Calculated properties

Task: estimate the DFT-r2SCAN result for Ca4RuN4 (P-1).
Answer: formation energy -0.78 eV/atom